Computed values

alpha-WB(100) surface (slab: large) was studied in RPBE, where its RPBE ΔE_ads(*H) equals -0.77 eV.
Within r2SCAN+rVV10, cubic HfPbO3 (Pm-3m, cubic) is found to have a B_0 of 183 GPa. In the lab, HfPbO3 (orthorhombic perovskite, Pbam) shows a bulk modulus of 142 GPa.
Within the study of adsorption in HSE06+D4 (starting from r2SCAN's structures), Al3Ta2Hf2(10-10) surface (P6/mmm, hexagonal) is found to have an adsorption energy ΔE_H calculated with HSE06+D4 of -1.33 eV.
The (110) surface of HfIr3 (Pm-3m) was studied in DFT (r2SCAN), where its surface energy σ equals 2.96 J/m².